Bi substituting for Mo (site 3 of 3) in WMo3S2Te6 (Pm) (1 in 6) was studied in HSE06+D3(BJ), where its substitutional energy equals 2.8 eV.
Cu2GeTe3 (Cm) was studied in DFT-PBEsol, where its D(E) averaged from about 0.4 eV below to about 0.4 eV above EF equals 0.235 states/eV per atom.